First-principles data

Q: What does GW (G0W0@r2SCAN) give for LiB6C (#38)?
A: The calculated E_g is 2.35 eV.

Q: What does hybrid DFT (HSE06) give for TlPbSeBr (#123)?
A: The calculated E_g is 0.45 eV.

Task: estimate the hybrid DFT (HSE06) result for AgCuZrS3 (#51).
Answer: calculated E_g 1.08 eV

Q: What does DFT (r2SCAN) give for La2Cd17 (#166)?
A: The calculated E_g is 0.00 eV.